DFT results

formula  space group  case  method  remark  result
Zr6C2N  P-31m  Zr-site Nb (NbZr), site fraction 1/18  GAM  doubtful: the cells may differ in a second way, such as a distortion that only some of them made, so their differences needn't come from the stated change  density of states within about 0.4 eV of the Fermi level 0.756 states/eV per atom
L12 FePt3  -  Pt-site Sc (ScPt), 4.17% Sc doping  DFT (PBEsol)  not the ground state  density of states within about 0.4 eV of the Fermi level 1.021 states/eV per atom; spin polarisation near the Fermi level -43.12 %; net spin moment of the cell 32.31 μB; largest spin moment on one atom 3.227 μB
Hf3TaSe8  P-3m1  neutral Ta antisite on the Hf site (TaHf) (site 2 of 2), 36-atom supercell  optB88-vdW  -  density of states within about 0.4 eV of the Fermi level 0.328 states/eV per atom
Zr6AuSn  Pm-3  In substituting for Sn, 1 in 4  AM05  -  density of states within about 0.4 eV of the Fermi level 0.891 states/eV per atom
Ti2Ni-type Hf2Rh  -  Hf-site Sc (ScHf) (6-fold site), site fraction 1/16  r2SCAN meta-GGA  -  density of states within about 0.4 eV of the Fermi level 0.830 states/eV per atom
Hf2Ge  I4/mcm  Ge-site Cd (CdGe), site fraction 1/8  vdW-DF3-opt2  -  density of states within about 0.4 eV of the Fermi level 0.593 states/eV per atom
NbVRu2  P4/mmm  -  DFT (PBEsol)  -  density of states within about 0.4 eV of the Fermi level 0.901 states/eV per atom
Sr2Pt2Sn  P-1  Sr-site Zr (ZrSr), site fraction 1/12  r2SCAN meta-GGA  -  density of states within about 0.4 eV of the Fermi level 0.507 states/eV per atom
TaCo  P63/mmc  -  optPBE-vdW  -  density of states within about 0.4 eV of the Fermi level 1.181 states/eV per atom
Nb2PtGa3  P63/mmc  neutral Nb vacancy, 36-atom cell  LDA (VWN)  -  density of states within about 0.4 eV of the Fermi level 0.455 states/eV per atom
Au2Ag7Ga2  C2/m  -  OFR2  -  density of states within about 0.4 eV of the Fermi level 0.267 states/eV per atom
Ti3Ta2Ge3  P6_3/mcm  neutral vacant Ge site (VGe), 32-atom supercell  rev-vdW-DF2  -  density of states within about 0.4 eV of the Fermi level 0.744 states/eV per atom
Pt7Cu  Fm-3m  -  LDA (VWN)  -  density of states within about 0.4 eV of the Fermi level 1.150 states/eV per atom
Y5Sn3  P6_3/mcm  Y-site Sr (SrY) (15-fold site), site fraction 1/20  BEEF-vdW  -  density of states within about 0.4 eV of the Fermi level 0.709 states/eV per atom
Mg3PtAl3Ge2  P-62m  Ge-site Sb (SbGe), site fraction 1/6  HSE06 hybrid DFT  -  density of states within about 0.4 eV of the Fermi level 0.131 states/eV per atom
ScNbSi  P4/nmm  neutral vacant Sc site (VSc), 24-atom supercell  r2SCAN meta-GGA  -  density of states within about 0.4 eV of the Fermi level 0.646 states/eV per atom
SrAg3Ga9  P-1  -  OFR2  -  density of states within about 0.4 eV of the Fermi level 0.340 states/eV per atom
RuIrNi2Al4  R-3m  In substituting for Ir, 1 in 4  DFT (PBEsol)  -  density of states within about 0.4 eV of the Fermi level 0.470 states/eV per atom
TaNb2SiC4  P3m1  C-site B (BC) (next to 3 Nb and 1 Si), site fraction 1/16  DFT (PBEsol)  -  density of states within about 0.4 eV of the Fermi level 0.376 states/eV per atom
Ti2ZnN  P63/mmc  Cr substituting for Zn, 1 in 8  EV93  -  density of states within about 0.4 eV of the Fermi level 0.587 states/eV per atom; spin polarisation near the Fermi level 4.98 %; net spin moment of the cell 2.808 μB; largest spin moment on one atom 2.982 μB
Hf4Al3  Cmmm  neutral vacant Hf site (VHf) (15-fold site), 28-atom supercell  r2SCAN meta-GGA  -  density of states within about 0.4 eV of the Fermi level 0.589 states/eV per atom
Mg2Rh5NiB2  P4/mbm  neutral Mg antisite on the Ni site (MgNi), 40-atom supercell  r2SCAN meta-GGA  -  density of states within about 0.4 eV of the Fermi level 0.432 states/eV per atom; spin polarisation near the Fermi level -17.05 %; net spin moment of the cell 3.646 μB; largest spin moment on one atom 0.965 μB
Sr2AgGa  Amm2  -  BEEF-vdW  -  density of states within about 0.4 eV of the Fermi level 0.800 states/eV per atom
WMoIrAg  Pmm2  neutral Mo-on-W antisite (next to 6 Ag, 2 Ir and 4 W), 32-atom cell  r2SCAN meta-GGA  -  density of states within about 0.4 eV of the Fermi level 0.709 states/eV per atom